Computed values

crystal & space group & method & remark & energy of mixing from LaHCl2 and LaFCl2 in the P63/mmc structure [meV/atom] \\
\hline
La2HFCl4 & C2/m & r²SCAN & doubtful: it includes the strain energy of another functional's geometry & 2.210 \\